compound	case	method	remark	result
bare GaAs(110)	Cl atom (in Cl5Si2; bonded to Si; one of 5 alike) of reacted Si2Cl6 (split into Cl5Si2 (on As) and Cl (on Ga)), coverage 0.74 per nm²	r²SCAN+rVV10	other products may be lower	bond distance R(Cl–Si) 2.03 angstrom; z − z(top heavy atom of the adsorbate-free surface) 3.9 angstrom
4H-SiC	substitutional Cl impurity at the C site next to a substitutional As impurity at the Si site (Cl_{C}–As_{Si}), 4H host, defect charge -1, C1 with pseudo-Cs symmetry	RPBE at r²SCAN's lattice	-	d_min(Cl–Si) at the defect 2.156 angstrom